Computed values

1. orthorhombic FeNiPdPt in Pmmm: SevenNet-l3i5 (machine-learned potential) arithmetic mean of the Voigt and Reuss shear moduli 60.14 GPa, Young's modulus (Voigt–Reuss–Hill average) 161.6 GPa, ν<sub>H</sub> 0.343, polycrystalline longitudinal elastic wave velocity v<sub>l</sub> 4.476 km/s, polycrystalline shear wave velocity 2.187 km/s, elastic-constant Debye temperature T<sub>D</sub> 305.4 K
2. orthorhombic Al<sub>3</sub>Ga<sub>3</sub>NP<sub>5</sub> in Pmm2: DFT-PBE E<sub>form</sub> -0.42 eV atom⁻¹